compound & space group & functional & result \\
\hline
barium titanium phosphide (Ba$_{4}$TiP$_{4}$) & P4$_{2}$/nmc & r2SCAN+rVV10 & nearest neighbours (Ti–P) 2.40 Å; nearest neighbours (Ba–P) 3.28 Å \\
K$_{2}$NiP$_{2}$O$_{6}$ & R$\bar{3}$m & r2SCAN+U & distance to the next valence band of its spin 0.29 eV \\
iron silicide (Fe$_{13}$Si$_{3}$) & Amm2 & r2SCAN & volume 11.6 Å³/atom \\
barium antimonide (Ba$_{3}$Sb$_{4}$) & Fdd2 & r2SCAN+rVV10 & gap slope with pressure -48.0 meV/GPa; computed gap slope with log volume 1.48 eV; computed least direct gap slope with log volume 1.71 eV; hydrostatic bulk modulus 30.8 GPa \\
Sc2RuIrGa4 & Amm2 & r2SCAN & absorption of a small sphere in water (400 to 700 nm) 18 μm²/μm³; absorption of a small sphere in water (700 to 1350 nm) 5.5 μm²/μm³ \\
lanthanum gallium nitride (LaGaN) & Cmcm & r2SCAN & interband ε2 (3 eV) 7.5; interband ε2 (5 eV) 8.1 \\
barium gallium molybdenum oxide (Ba$_{2}$GaMoO$_{6}$) & I4/mmm & r2SCAN+U & electrons per atom (filled shells, Ba 5p) 5.9; band centre from the valence band top (filled shells, Ba 5p) -11.53 eV; electrons per atom (filled shells, Ga 4s) 0.5; band centre from the valence band top (filled shells, Ga 4s) -7.65 eV; electrons per atom (filled shells, Ga 4p) 0.8; band centre from the valence band top (filled shells, Ga 4p) -5.39 eV \\
AcNbVO6 & C2 & r2SCAN+U & other spins edge below the valence band top 1.43 eV; other spins edge above the conduction band bottom 0.68 eV \\
Ni8AlB2 & C2/m & r2SCAN & states at the Fermi level per eV per atom of its element (Ni 3d) 0.66; states at the Fermi level per eV per atom of its element (Al 3p) 0.20; states at the Fermi level per eV per atom of its element (B 2p) 0.18 \\
intermetallic MgGa$_{12}$Al$_{6}$ & R$\bar{3}$ & r2SCAN & mean Bader basin volume (Mg) 6.3 Å³; mean Bader basin volume (Ga) 19.3 Å³; mean Bader basin volume (Al) 14.3 Å³ \\
intermetallic IrPtZn$_{5}$ & P4/mmm & r2SCAN & computed band gap with spin-orbit coupling 0.00 eV \\
K2Cu(SO4)Cl2 & Pnma & r2SCAN & hole mass (along b) 1.0 m_e; hole mass (along a) 20 m_e \\